First-principles data

## ScHf2Fe9 (R-3m)
r²SCAN results
lattice parameter a: 4.955 angstrom
lattice parameter c: 23.83 angstrom

## CuO$_3$S (C2/m), fluorine dopant on an oxygen site (2-fold site), 1 in 18
r2SCAN+D3(BJ) results
lattice parameter a: 6.574 angstrom
lattice constant b: 6.923 angstrom
lattice parameter c: 6.625 angstrom
average distance from the impurity site to its closest neighbour: 1.881 angstrom
per-atom volume change ΔV/V$_0$: 0.457 %

## Pb$_4$S$_7$Sn$_3$ (C2), gallium dopant on a lead site (site 3 of 4), 1 in 8
PBEsol results
lattice parameter a: 7.088 angstrom
lattice constant b: 28.66 angstrom
lattice parameter c: 4.086 angstrom
average distance from the dopant site to its 6 nearest neighbors: 2.790 angstrom
per-atom volume change ΔV/V$_0$: -2.118 %

## FrRb2Br3 (P-3m1)
r²SCAN results
lattice parameter a: 5.006 angstrom
lattice parameter c: 12.39 angstrom

## Ba$_3$O$_9$Pb$_2$Sc (P$\bar{3}$m1)
r²SCAN results
lattice parameter a: 5.999 angstrom
lattice parameter c: 7.367 angstrom

## Sc5TeSe5 (P-1), Br substituting for Se (site 3 of 3), 1 in 15
r²SCAN results
lattice parameter a: 5.560 angstrom
lattice constant b: 6.761 angstrom
lattice parameter c: 7.828 angstrom
average distance from the dopant site to its 5 nearest neighbors: 3.001 angstrom
per-atom volume change ΔV/V$_0$: 0.861 %

## Fe$_2$PdRh (P4/mmm), lithium dopant on a palladium site, 1 in 8
PBEsol results
lattice parameter a: 2.685 angstrom
lattice parameter c: 7.101 angstrom
average distance from the dopant site to its 12 nearest neighbors: 2.647 angstrom
per-atom volume change ΔV/V$_0$: -0.684 %

## AuBa$_2$ClO$_2$ (R$\bar{3}$m)
r²SCAN results
lattice parameter a: 4.318 angstrom
lattice parameter c: 28.99 angstrom

## AgAl$_4$Cu (P3m1)
r²SCAN results
lattice parameter a: 2.824 angstrom
lattice parameter c: 13.36 angstrom

## As$_3$La$_2$Pd$_4$Te (P$\bar{4}$m2), bismuth dopant on an arsenic site (4-fold site), 8.33% Bi
r²SCAN results
lattice parameter a: 4.515 angstrom
lattice parameter c: 10.34 angstrom
average distance from the dopant site to its 4 nearest neighbors: 2.838 angstrom
per-atom volume change ΔV/V$_0$: 1.551 %

## Au$_4$CuGa$_2$ (Pbam)
r²SCAN results
lattice parameter a: 6.099 angstrom
lattice constant b: 12.06 angstrom
lattice parameter c: 3.167 angstrom

## GeO$_8$Ti$_3$ (P$\bar{4}$m2), tantalum dopant on a titanium site (site 1 of 2), 1 in 12
r²SCAN results
lattice parameter a: 3.755 angstrom
lattice parameter c: 9.638 angstrom
average distance from the dopant site to its 6 nearest neighbors: 1.970 angstrom
per-atom volume change ΔV/V$_0$: 1.002 %

## corundum-type dititanium trioxide, scandium dopant on a titanium site, 1 in 16
r²SCAN results
lattice parameter a: 5.103 angstrom
lattice parameter c: 13.82 angstrom
average distance from the dopant site to its 6 nearest neighbors: 2.099 angstrom
per-atom volume change ΔV/V$_0$: 0.742 %

## InGaS2Se (Cmc21)
HSE06+D3 results
lattice parameter a: 3.847 angstrom
lattice constant b: 19.87 angstrom
lattice parameter c: 6.209 angstrom
density: 4.586 g/cm^3
average nearest-neighbor distance: 2.351 angstrom
average layer spacing d$_{avg}$: 9.934 angstrom

## ordered GaP$_{0.5}$As$_{0.5}$ (P4/mmm)
PBEsol results
lattice parameter a: 3.684 angstrom
lattice parameter c: 5.187 angstrom
density: 5.788 g/cm^3
average nearest-neighbor distance: 2.593 angstrom
average nearest-neighbor distance around Ga (CN = 6): 2.601 angstrom

## F$_4$KNaO$_2$W (P4/nmm), nitrogen dopant on an oxygen site (site 1 of 2), 12.5% N
HSE06 results
lattice parameter a: 6.004 angstrom
lattice parameter c: 8.457 angstrom
average distance from the impurity site to its closest neighbour: 1.723 angstrom
per-atom volume change ΔV/V$_0$: 0.333 %

## AsCu$_2$GaSe$_4$ (I$\bar{4}$2m)
r²SCAN results
lattice parameter a: 5.711 angstrom
lattice parameter c: 11.32 angstrom
density: 5.285 g/cm^3
average nearest-neighbor distance: 2.437 angstrom
closest atom–atom distance: 2.405 angstrom

## Al$_3$Au$_7$ (P6$_3$mc), cadmium dopant on an aluminum site, 1 in 12
r²SCAN results
lattice parameter a: 8.289 angstrom
lattice parameter c: 5.905 angstrom
average distance from the dopant site to its 8 nearest neighbors: 2.834 angstrom
per-atom volume change ΔV/V$_0$: 0.611 %

## CdMg$_2$O$_6$Sn$_3$ (P1), nitrogen dopant on an oxygen site (site 2 of 3), 1 in 12
r2SCAN+D3(BJ) results
lattice parameter a: 5.454 angstrom
lattice constant b: 5.389 angstrom
lattice parameter c: 7.824 angstrom
average distance from the dopant site to its 4 nearest neighbors: 2.088 angstrom
per-atom volume change ΔV/V$_0$: 0.617 %

## C$_2$HfN$_3$Ti$_4$ (R3m), sulfur dopant on a carbon site (next to 6 Ti), 1 in 8
r²SCAN results
lattice parameter a: 3.099 angstrom
lattice parameter c: 37.67 angstrom
average distance from the dopant site to its 6 nearest neighbors: 2.342 angstrom
per-atom volume change ΔV/V$_0$: 2.393 %

## ordered Zr$_{0.5}$Ti$_{0.5}$Te$_2$ (P2/m), vanadium dopant on a zirconium site, 1 in 4
r2SCAN+rVV10 results
lattice parameter a: 6.645 angstrom
lattice constant b: 3.848 angstrom
lattice parameter c: 6.687 angstrom
average distance from the dopant site to its 6 nearest neighbors: 2.784 angstrom
per-atom volume change ΔV/V$_0$: -2.005 %

## Ga4TeSeS2, sheet
r²SCAN results
lattice parameter a: 3.770 angstrom
lattice constant b: 6.486 angstrom
distance between the outermost atomic planes: 5.016 angstrom

## In$_4$NP$_3$ (P3m1)
r²SCAN results
lattice parameter a: 4.020 angstrom
lattice parameter c: 13.19 angstrom
density: 5.093 g/cm^3
average nearest-neighbor distance: 2.406 angstrom
closest atom–atom distance: 2.169 angstrom

## stannite copper cadmium tin sulphide (I$\bar{4}$2m), calcium dopant on a copper site, 12.5% Ca
r²SCAN results
lattice parameter a: 5.648 angstrom
lattice parameter c: 11.12 angstrom
average distance from the dopant site to its 4 nearest neighbors: 2.664 angstrom
per-atom volume change ΔV/V$_0$: 4.583 %

## IrRuSnTi (I$\bar{4}$m2), zinc dopant on a tin site, 1 in 8
r²SCAN results
lattice parameter a: 4.251 angstrom
lattice parameter c: 6.807 angstrom
average distance from the dopant site to its 12 nearest neighbors: 2.768 angstrom
per-atom volume change ΔV/V$_0$: -1.251 %

## Ag$_2$BBaSe$_4$ (I$\bar{4}$2m)
r²SCAN results
lattice parameter a: 6.870 angstrom
lattice parameter c: 7.993 angstrom

## Mo$_2$P$_7$Ta$_3$W$_2$ (P3m1)
r²SCAN results
lattice parameter a: 3.268 angstrom
lattice parameter c: 22.70 angstrom

## NbSn$_5$ (Pmma), tantalum dopant on a niobium site, 1 in 4
r²SCAN results
lattice parameter a: 9.859 angstrom
lattice constant b: 4.098 angstrom
lattice parameter c: 7.385 angstrom
average distance from the dopant site to its 9 nearest neighbors: 2.926 angstrom
per-atom volume change ΔV/V$_0$: 0.039 %

## L10 RhV, hafnium dopant on a vanadium site, 1 in 16
PBEsol results
lattice parameter a: 2.720 angstrom
lattice parameter c: 3.627 angstrom
average distance from the dopant site to its 12 nearest neighbors: 2.763 angstrom
per-atom volume change ΔV/V$_0$: 1.753 %

## Hf$_2$O$_8$TiW (C2)
r²SCAN results
remark: doubtful: the cell's symmetry or starting geometry may have kept it from a lower structure
lattice parameter a: 5.560 angstrom
lattice constant b: 10.15 angstrom
lattice parameter c: 5.555 angstrom

## ZrNi4In (F-43m), Sn substituting for In, 25% Sn
r²SCAN results
lattice parameter a: 6.863 angstrom
average distance from the dopant site to its 16 nearest neighbors: 2.881 angstrom
per-atom volume change ΔV/V$_0$: 0.065 %

## CrRh6Sn (P4/mmm)
r²SCAN results
lattice parameter a: 3.846 angstrom
lattice parameter c: 7.711 angstrom